Computed values

[HSE06+D3] SrH2S2, sheet, two layers, turned 180°, H over S: theoretical lowest direct bandgap = 4.867 eV, bilayer E_bind per unit area = 0.157 J/m²
[r2SCAN] WRe₄Al (F4̄3m): theoretical energy band gap = 0.00 eV
[PBEsol] Ti₂Ta₂Ru₂Co₃Ni₃ (R3m), superlattice with a 2 + 2 repeat: enthalpy of formation = -0.27 eV/atom
[LDA] Hf₂Ti₂Fe₃Ir (P4mm), superlattice with a 2 + 2 repeat (remark: doubtful): bulk modulus B0 = 218 GPa
[LDA] Ti₂Al₂N (R3̄m) (remark: doubtful: it includes the strain energy of another functional's geometry): enthalpy of formation = -1.16 eV/atom
[PBEsol+DMFT] 1T-niobium(IV) selenide: largest local d moment surviving at long times in the paramagnet = 0.171 Bohr magnetons, max. instantaneous d moment = 1.707 Bohr magnetons, quasiparticle mass enhancement = 1.122
[PBEsol] Sr3MgSe4 (P4/mmm): conduction-band effective mass = 0.20 mₑ
[PET-OMAD-S (machine-learned potential)] SrAuPb₂ (Cmcm): enthalpy of formation = -0.39 eV/atom
[LDA] dichromium carbide (I4/mcm): electronic density of states near the Fermi level (within about 0.4 eV) = 0.897 states/eV per atom
[HSE06] BaSrO₂ (P6̄m2), superlattice with a 1 + 1 repeat: calculated density = 5.734 g/cc, mean nearest-neighbour distance = 2.631 Å, lattice parameter a = 3.661 Å, length of lattice vector c = 6.410 Å, mean nearest-neighbour (NN) distance of barium for a coordination number of 6 = 2.697 Å, mean nearest-neighbour (NN) distance of strontium for a coordination number of 6 = 2.609 Å
[LDA] Sn₂MoWO₈ (Imm2), superlattice with a 1 + 1 repeat: total magnetic moment per atom = 0.26 μB/atom
[r2SCAN] CrHfTaC₃ (Imm2): theoretical energy band gap = 0.00 eV
[PBEsol] BaAuSn (Pnma): enthalpy of formation = -0.73 eV/atom
[r2SCAN] CoNiCuAl₃ (Pmma), superlattice with a 2 + 2 repeat: total magnetic moment per atom = 0.09 μB/atom
[r2SCAN] In₂NbVO₈ (C2/m), superlattice with a 2 + 2 repeat: orientationally averaged effective hole mass (harmonic average) = 1.768 mₑ
[r2SCAN] Ir₃Si₂ (P3̄m1): V/N = 14.2 Å³ per atom
[HSE06] KNaCu₂Te₂ (P3̄m1): conduction-band effective mass = 0.15 mₑ
[PBEsol+SOC] PtTe (P6₃/mmc): electronic density of states near the Fermi level (within about 0.4 eV) = 0.564 states/eV per atom
[r2SCAN] Co₃Ru₃Al₅Ge (Cmm2), superlattice with a 1 + 1 repeat: electronic density of states near the Fermi level (within about 0.4 eV) = 0.441 states/eV per atom
[r2SCAN+SOC] Ti2TaNb (Pmm2), 1 + 1 superlattice: electronic density of states near the Fermi level (within about 0.4 eV) = 1.361 states/eV per atom
[rev-vdW-DF2] ZrSeHBr (R3m): orientationally averaged effective hole mass (harmonic average) = 0.781 mₑ
[PBEsol] Mg₃Cd₃Se₂Te₄ (Cm): orientationally averaged effective hole mass (harmonic average) = 0.277 mₑ
[PBEsol] NdReGe (P4/nmm) (remark: doubtful): electronic density of states near the Fermi level (within about 0.4 eV) = 2.588 states/eV per atom
[PBEsol] Mn₄Al₂InGa (P4/mmm), superlattice with a 2 + 2 repeat: total magnetic moment per atom = 1.20 μB/atom